Calculated properties

TASK run on O vacancy in the vicinity of the a-SiO₂/a-La₂O₃ interface, layer: amorphous La₂O₃, distance from interface 1: 1.8 Å, bonded atoms: 4 La (remark: one site in one model; shallow levels aren't counted; the defect moves or rebonds away from this site; a lower structure may be missing) finished: stable charge state at the a-La₂O₃ VBM = 2 e, most stable charge state when E_F lies at the CBM of a-La₂O₃ = 0.00 e
TASK run on O vacancy decorated with 2 H atoms near the amorphous La₂O₃/amorphous HfO₂ interface, 0.5 Å deep in a-HfO₂, measured from interface 1 (remark: one site in one model; shallow levels aren't counted; the passivant doesn't stay bonded at the defect; includes a wider rearrangement of the stack; its depth differs with its charge) finished: stable charge state at the a-La₂O₃ VBM = 4 e, most stable charge state when E_F lies at the CBM of a-La₂O₃ = -2 e